Calculated properties

Hf2CrSi2 [P4/mbm], neutral O interstitial, 30-atom cell
functional: DFT (r2SCAN)
density of states within about 0.4 eV of the Fermi level: 0.471 states/eV per atom
spin polarisation near the Fermi level: 5.86 %
net spin moment of the cell: 8.145 μB
largest spin moment on one atom: 2.427 μB